formula & symmetry & case & method & result \\
\hline
In$_{5}$Mg$_{3}$Au$_{4}$ & P-43m & - & r2SCAN meta-GGA & electronic DOS in a window of about ±0.4 eV centered on the Fermi energy 0.356 states/eV per atom \\
W$_{4}$NbSc & F-43m & - & r2SCAN meta-GGA & electron-phonon resistivity at 300 K 11.4 μΩ·cm \\
TiWNiAl & F-43m & - & RPA@r2SCAN & formation energy from the elements -0.02 eV per atom \\
Al$_{3}$AuSc$_{2}$ & Pmm2 & - & optB88-vdW & electronic DOS in a window of about ±0.2 eV centered on the Fermi energy 0.586 states/eV per atom \\
GaIn$_{3}$SbAs$_{3}$ & Amm2 & - & DFT (PBEsol) & formation energy from the elements -0.17 eV per atom \\
Cs$_{2}$TeCl$_{4}$I$_{2}$ & I4/mmm & - & DFT (PBEsol) & Debye characteristic temperature from elastic data 112.0 K \\
Sr2PdSe & R-3m & - & MACE-MPA-0 (machine-learned potential) & bulk modulus B$_{0}$ 34 GPa \\
AlB$_{4}$N$_{5}$ & I-4 & +3% (001) biaxial strain & GFN1-xTB (tight binding) & calculated E$_{g}$ 4.39 eV \\